DFT results

Al₃PdRh₂ (space group No. 123), gold substituting for palladium, 1 out of 4 | PBEsol+DMFT | largest lasting moment of a d shell in the paramagnet 0.043 μB | largest instantaneous moment of a d shell 1.113 μB
body-centered cubic V, gadolinium at a substitutional site, 1 out of 32 | DFT (PBEsol) | lattice constant a 2.982 Å | mean distance from the doped site to its 8 nearest neighbours 2.703 Å | change in volume per atom 2.372 %
Ga₃PtMg₃Ge₂(101̄0) (space group No. 189), d_slab = 5.8 Å | BEEF-vdW | density of states within about 0.2 eV of the Fermi level 0.362 states/eV per atom
Ag₃Yb₅ (space group No. 69), neutral missing ytterbium atom (site 3 of 3), 32-site supercell, μ_Yb at the Yb-rich limit | DFT (PBEsol) | formation energy 1.73 eV